Simulation summary

- antimony–barium neutral-atom pair in isolation, lowest electronic state found, relative to the separate atoms: scalar-relativistic PBE0 (remark: not checked against measurements) interatomic potential energy U(r) at r = 0.8 Å 785.3 eV, interatomic potential energy U(r) at r = 0.9 Å 502.7 eV, interatomic potential energy U(r) at r = 1 Å 326.2 eV, interatomic potential energy U(r) at r = 1.1 Å 218.2 eV, interatomic potential energy U(r) at r = 1.2 Å 149.8 eV, interatomic potential energy U(r) at r = 1.3 Å 104.7 eV
- iridium in Fm-3m, cubic, interstitial C paired with Ti substituting for Ir, 108-site supercell, 2.14 Å apart, sharing 4 host neighbours, C beside 5 Ir: RPBE on rescaled r2SCAN geometries (remark: not checked against measurements; the interaction reaches far, so further shells and periodic images may matter) E_bind (> 0 attractive, < 0 repulsive) 0.275 eV
- Cu5/H-Si(111), with one H on every top Si atom, lowest heaped or upright form: r2SCAN+rVV10 shortest Cu-Cu distance in the cluster 2.37 Å, minimum distance to surface H atoms 1.59 Å, net Bader charge of the cluster 0.02 e, Σm_Hirshfeld over the cluster atoms (spin only) 0.0 μ_B, adhesion energy from a single-point free-cluster reference at the supported geometry (positive if bound) 3.88 eV
- the gas-phase dissociative ionization e⁻ + GaH(OMe)2 → Ga(OMe)2 + H⁺ + 2 e⁻: ωB97M-V//ωB97X-D3(BJ) (remark: not checked against measurements) thermochemical onset at 0 K 16.85 eV